Computed values

CuGeSiP3 in Cm by LDA (remark: doubtful: it includes the strain energy of another functional's geometry) -> formation energy from the elements -0.17 eV atom⁻¹
TeSe in C2 by GGA-PBEsol -> formation energy from the elements -0.02 eV atom⁻¹
NiAgC₄N₄ in #63 by rVV10 -> formation energy from the elements 0.44 eV atom⁻¹
ordered SnSe₀.₅S₀.₂₅Te₀.₂₅ in #65 by GGA-PBEsol -> formation energy from the elements -0.41 eV atom⁻¹